Within r2SCAN, a neon interstitial (Ne_i) in Cu4Si (space group I4/m) is found to have a lattice volume expansion due to a single neon interstitial of 26.4 Å³ and a Ne-induced change in net cell magnetic moment (one atom added) of 0.00 Bohr magnetons. A neon interstitial (Ne_i) in Co9Ge4B2 (space group I-42m) was studied in r2SCAN, where its lattice volume expansion due to a single neon interstitial equals 25.5 Å³ and its Ne-induced change in net cell magnetic moment (one atom added) equals 5.36 Bohr magnetons. Within r2SCAN, a neon interstitial (Ne_i) in antiferroelectric ZrPbO3 is found to have a lattice volume expansion due to a single neon interstitial of 23.8 Å³ and a Ne-induced change in net cell magnetic moment (one atom added) of 0.00 Bohr magnetons. A neon interstitial (Ne_i) in Mo3Si4 (space group I4/mmm) was studied in r2SCAN, where its lattice volume expansion due to a single neon interstitial equals 20.9 Å³ and its Ne-induced change in net cell magnetic moment (one atom added) equals 0.00 Bohr magnetons.